Simulation summary

Within PBEsol on r2SCAN geometries, solute Nb atoms in TiRu [Pm-3m] (element-rich limits at μ_i = μ_i(pure element) or where a vacancy formation energy reaches zero, other compounds neglected) (remark: the same calculation in r2SCAN missed its lab check) is found to have an equilibrium activation energy of diffusion by Ti vacancies, from its most stable site (Ru-rich) of 5.04 eV and an equilibrium activation energy of diffusion by Ti vacancies, from its most stable site (Ti-rich) of 7.52 eV.